- Fe₅Si₃ [P6₃/mcm, #193], Mo_{Fe} center (15-fold site), 1 in every 20 substituted: PET-OMat-S (machine-learned potential) substitution energy 0.20 eV
- Hf₂TiTe₆, nanosheet: BLYP workfunction 4.63 eV
- Sc₈Se [P6̄2m, #189]: GGA-PBEsol theoretical band-gap energy 0.00 eV
- YAlN₂ (010) [Pna2₁, #33], t_film = 3.5 Å: r2SCAN+D3(BJ)-ATM E_vac − E_CBM 1.66 eV
- Sc4PdNi3 [R-3m], Ag substituting for Pd, 1 in 4: r2SCAN meta-GGA a-axis length 4.517 Å, c-axis lattice parameter 22.15 Å, average bond length at the dopant site (14 nearest neighbors) 2.995 Å, change in cell volume per atom 0.728 %
- Cs₄N₆BrCl [Cmmm, #65]: mTASK (remark: doubtful) hole effective mass (harmonic mean over directions) 3.985 mₑ
- Ti₂CSb (101̄0) [P6₃/mmc, #194], t_film = 11.1 Å: r2SCAN meta-GGA workfunction 3.37 eV
- Y₃AsTe₂ [P3̄m1, #164]: DFT-LDA density of states N(E) averaged over approximately EF ± 0.4 eV 0.508 states/eV per atom
- titanium aluminide (010) [Pmma, #51], t_film = 5.8 Å: mBEEF density of states N(E) averaged over approximately EF ± 0.2 eV 1.330 states/eV per atom
- In2PSb [P3m1], Si substituting for P, 1 in 9: GGA-PBEsol substitution energy 0.83 eV
- ZrInSeS [R3m, #160]: HSE12 density of states N(E) averaged over approximately EF ± 0.4 eV 0.361 states/eV per atom
- AgCuSb (100) [I4/mmm, #139], t_film = 4.2 Å: PET-OMAD-S (machine-learned potential) surface energy σ 0.78 J/m^2
- Ba₂YO₃F (100) [P4/nmm, #129], t_film = 10.8 Å: GGA-PBEsol surface energy σ 0.63 J/m^2
- ZrCo₂Al [Pm3̄m, #221]: MACE-MPA-0 (machine-learned potential) formation energy from the elements -0.42 eV atom⁻¹
- CdHg₅Se₂Te₄ [Cm, #8], V_{Se}[0] center (next to 4 Hg), 36-atom supercell, referenced to the pure elements: HSE06 hybrid DFT (remark: doubtful: it includes the strain energy of another functional's geometry) E_form 1.25 eV
- TaNb₂Mo₂W [C2/m, #12]: r2SCAN meta-GGA density of states N(E) averaged over approximately EF ± 0.4 eV 0.704 states/eV per atom, mixing energy relative to TaNb₂Mo₃ and TaNb₂W₃ in the P2/m structure -0.701 meV/atom
- Ge6SSeTe4 [Pm], neutral Ge vacancy (next to 2 S, 2 Se and 2 Te), 24-atom cell: r2SCAN meta-GGA mean radial displacement of the defect's first coordination shell (positive outward) 0.107 Å, greatest distance moved by any host atom 0.297 Å
- 1T-ZrTe2 [P-3m1], Ca substituting for Zr, 1 in 9: TM (remark: doubtful: it includes the strain energy of another functional's geometry) substitution energy 0.65 eV
- Fe₁₁Co₅ [P4/mmm, #123], V_{Co}[0] center (site 1 of 3), periodic cell with 32 atoms: r2SCAN meta-GGA density of states N(E) averaged over approximately EF ± 0.4 eV 0.421 states/eV per atom, spin polarization near the Fermi level -38.48 %, M_tot per cell 75.94 μB, largest on-site spin moment 2.994 μB
- CV₂ [P3̄m1, #164], S_{C} center, 1 in every 9 substituted: GGA-PBEsol density of states N(E) averaged over approximately EF ± 0.4 eV 0.634 states/eV per atom
- Ir₂Co₅ (001) [C2/m, #12], t_film = 16.8 Å: GGA-PBEsol (remark: doubtful: two programs disagree under PBEsol) magnetic moment 0.87 μ_B/atom
- CdI2-type vanadium(II) bromide [P3̄m1, #164], nanosheet, layer count 4: LDA (VWN) (remark: not the ground state) largest on-site spin moment 2.598 μB
- PdNiAu6 [I4/mmm], (100) surface, 6.0 Å film: HSE06 hybrid DFT magnetic moment 0.14 μ_B/atom
- LaAuSi [P6̄m2, #187], Sr_{La} center, 1 in every 8 substituted: r2SCAN meta-GGA substitution energy 0.70 eV
- Ga₅P₂As₂Sb [C2, #5], In_{Ga} center (next to 2 As and 2 P), 1 in every 15 substituted: r2SCAN meta-GGA substitution energy 0.24 eV
- ZrTi₂N₃ [P3̄m1, #164], Pb_{Zr} center, 1 in every 8 substituted: GGA-PBEsol density of states N(E) averaged over approximately EF ± 0.4 eV 0.383 states/eV per atom
- LaPtGe₃ [P2/m, #10]: r2SCAN meta-GGA density of states N(E) averaged over approximately EF ± 0.4 eV 0.310 states/eV per atom
- Au₃CuIn₂ [P4mm, #99], Al_{In} center (next to 6 Au and 4 Cu), 1 in every 8 substituted: r2SCAN meta-GGA substitution energy -0.44 eV
- ruthenium diboride [Pmmn, #59], Ti_{Ru} center, 1 in every 8 substituted: AM05 density of states N(E) averaged over approximately EF ± 0.4 eV 0.243 states/eV per atom
- Hf₂Ti₃Ge₄ (100) [P2₁/c, #14], t_film = 12.9 Å: HSE06 hybrid DFT workfunction 4.90 eV
- CoNi₅ (112̄0) [P6̄m2, #187], t_film = 7.3 Å: r2SCAN meta-GGA magnetic moment 0.96 μ_B/atom
- Ta₇Cr₆ (101̄1) [R3̄m, #166], t_film = 4.2 Å: HSE06 hybrid DFT density of states N(E) averaged over approximately EF ± 0.2 eV 0.842 states/eV per atom